Calculated properties

CoCl$_{2}$(10-14) surface, reaction Co(N2H4)* + 2 Cl* → Co vacancy + CoCl2(N2H4)(g) at a top Co atom (originally bonded to 5 Cl), 1.49 nm² cell | RPBE//r2SCAN+rVV10 (remark: not checked against measurements; its electronic state is in doubt) | energy required for desorption of the etch product: 0.55 eV
fluorinated (-111) facet of m-ZrO$_{2}$ carrying 18.0 F per square nanometre, reaction Zr(tfac)4* → Zr vacancy + Zr(tfac)4(g) (tfac = trifluoroacetylacetonate) at a top Zr atom (originally bonded to 6 F; already out on the surface, 6.4 Å from its lattice site), in a rebuilt form of the surface, 1.33 nm² cell | r2SCAN+rVV10 (remark: not checked against measurements; a state may be metastable; crowded by its periodic images; includes a rearrangement of the surface; the surface has many rebuilt forms, and lower ones may exist; the surface is metastable, as it has a lower form) | energy required for desorption of the etch product: 3.24 eV